DFT results

When a surface Mg atom (bonded to 5 O, and to F of the adsorbate; level with the adsorbate-free surface's top heavy atom; one of 2 alike) beside intact adsorbed BF3 on bare MgO(100) (coverage 0.71 per nm²) is calculated with PBEsol ΔSCF on r²SCAN+rVV10 geometries (remark: its lab check passed, but had no case like this), the Mg 2p3/2 chemical shift referenced to the substrate's own Mg 2p3/2 line is 0.81 eV. We ran HSE06 ΔSCF on r²SCAN+rVV10 geometries on a Mg atom (in C5H5Mg; bonded to 5 C, and to 2 Ge of the surface) of the adsorbed product of the step MgCp2 → Mg(C5H5)* + C5H5* on bare Ge(100) p(2×2) surface with tilted dimers (coverage 0.78 per nm²) (remark: not checked against measurements; the product may have lower forms) and found that its ΔEB(Mg 2p3/2) relative to Mg bonded to 10 C in gas-phase Cp2Mg is -1.62 eV.